Computed values

P2S3 in No. 31, nanosheet, 1 layer thick / HSE06+D3 / electron affinity: 3.17 eV
zirconium aluminum oxide Zr3AlO in No. 63 / r²SCAN+SOC / electronic DOS in a window of about ±0.4 eV centered on the Fermi energy: 0.546 states/eV per atom
calcium palladium manganese germanide CaPdMnGe2 in No. 119, (100) surface plane, 4.1 Å thick film / r²SCAN / electronic DOS in a window of about ±0.2 eV centered on the Fermi energy: 0.482 states/eV per atom / maximum atom-resolved spin moment: 4.208 μ_B
bismuth gallium oxide BiGaO3 in No. 62, (001) surface plane, 10.8 Å thick film / r²SCAN+D3(BJ) (remark: doubtful: the cells may differ in a second way, such as a distortion that only some of them made, so their differences needn't come from the stated change) / VBM depth below vacuum: 4.99 eV
AuNi5Se8 in F-43m, neutral Se vacancy (next to 1 Au and 3 Ni), 28-atom cell / r²SCAN / average outward relaxation of the first-neighbor shell around the defect: 0.138 angstrom / maximum displacement of a host atom from its unrelaxed position: 0.235 angstrom
lanthanum copper phosphide La3Cu4P4 in No. 71, neutral v_La (14-fold site), calculated in a cell of 33 atoms / r²SCAN+D3(BJ)-ATM / electronic DOS in a window of about ±0.4 eV centered on the Fermi energy: 0.301 states/eV per atom
barium mercury arsenide Ba2HgAs2 in No. 36 / r²SCAN / E_form: -1.09 eV/atom
ordered Hf0.5Ti0.5Rh3 in No. 123, neutral Ti_Hf, calculated in a cell of 32 atoms / r²SCAN+rVV10+SOC / electronic DOS in a window of about ±0.4 eV centered on the Fermi energy: 0.850 states/eV per atom
BaInTaO5 in C2/c, (010) surface, 9.7 Å film / HSE06 / calculated E_gap: 2.41 eV
MoNa4N2S2 in No. 2 / PET-MAD-S 1.6 (machine-learned potential) / arithmetic mean of the Voigt and Reuss shear moduli: 14.46 GPa / Hill-averaged Young's modulus: 37.49 GPa / largest normal-mode wavenumber at the simulation cell's Brillouin-zone center: 951.4 cm-1 / Poisson's ratio (Voigt–Reuss–Hill average): 0.296 / polycrystalline longitudinal sound velocity: 4.429 km s⁻¹ / transverse wave speed c_T in a polycrystalline solid: 2.384 km s⁻¹
Sc2NO in No. 15, (001) surface plane, 11.1 Å thick film / MACE-MPA-0 (machine-learned potential) / specific surface energy: 1.17 J/m²
Nb4Ta3CN6 in No. 107 / HSE06 / E_form: -1.00 eV/atom
calcium lanthanum palladium germanide CaLaPd4Ge2 in No. 187, (11-20) surface plane, 10.9 Å thick film / r²SCAN / WF: 3.69 eV
GaInSe2Te2 in No. 1 / PET-MAD-S 1.6+D3(BJ) (machine-learned potential) / volume per atom: 28.8 Å³ per atom
SnIn2TeO8 in No. 65 / LDA / orientationally averaged effective hole mass (harmonic average): 1.496 m₀
intermetallic La2AuCu in No. 31 / HSE06 / electronic DOS in a window of about ±0.2 eV centered on the Fermi energy: 0.493 states/eV per atom
Ga2InP2Sb in No. 8, (010) surface plane, 6.2 Å thick film / sX-LDA / calculated lowest direct bandgap: 0.945 eV
D011 Al3Ni, (001) surface plane, 4.8 Å thick film / r²SCAN / average nearest-neighbor distance ⟨d_NN⟩: 2.331 angstrom / film thickness t from the outermost nuclear positions: 2.679 angstrom / shortest interatomic distance: 2.258 angstrom
K2HOBr in No. 11, (100) surface plane, 6.3 Å thick film / HSE06 / calculated E_gap: 4.65 eV
Ti4GaGe7 in C2, Al substituting for Ge (site 1 of 5), 1 in 28 / WC (remark: doubtful: it includes the strain energy of another functional's geometry) / substitution energy E_sub: 0.04 eV
Sn2Pb2SeS2Te in No. 38 / rVV10 / E_form: -0.51 eV/atom
Au2Ag7 in P-62m / r²SCAN-L (remark: doubtful: it includes the strain energy of another functional's geometry) / E_form: -0.02 eV/atom
SiS2, Ga_Si in a sheet, 11.1% Ga doping / mBEEF (remark: doubtful) / M_tot per cell: 0.500 μ_B / maximum atom-resolved spin moment: 0.036 μ_B
intermetallic MnFe5PtPd in No. 38, Au_Pd, substitution level 1/4 / r²SCAN / electronic DOS in a window of about ±0.4 eV centered on the Fermi energy: 0.634 states/eV per atom / spin polarization P close to the Fermi level: -55.44 % / M_tot per cell: 76.51 μ_B / maximum atom-resolved spin moment: 3.826 μ_B
Sn4HfS9Se in No. 8, nanosheet, 1 layer thick / r²SCAN+D3(BJ) / E_form: -0.73 eV/atom
intermetallic NbWMo4 in No. 35, (010) surface plane, 11.2 Å thick film / HSE06 / WF: 4.61 eV
intermetallic PdNi3Ga3Al in No. 146 / LDA / electronic DOS in a window of about ±0.4 eV centered on the Fermi energy: 0.361 states/eV per atom
chalcopyrite AgInS2 in I-42d, Ti substituting for In, 1 in 10 / r²SCAN50 / calculated energy gap between occupied and unoccupied states: 4.315 eV / M_tot per cell: 1 μ_B / maximum atom-resolved spin moment: 0.899 μ_B
iridium platinum silicide IrPtSi in No. 216, (110) surface plane, 11.9 Å thick film / HSE06 / WF: 5.14 eV
ordered InTe0.25S0.75 in No. 6 / PBEsol / electron effective mass m*: 0.30 m₀
hafnium tantalum carbide Hf2Ta4C5 in No. 12, Si_C (next to 6 Hf), substitution level 1/15 / BEEF-vdW (remark: doubtful: it includes the strain energy of another functional's geometry) / substitution energy E_sub: 1.56 eV
intermetallic VCo2Ni in No. 166, (0001) surface plane, 6.0 Å thick film / PBEsol (remark: doubtful) / specific surface energy: 3.15 J/m²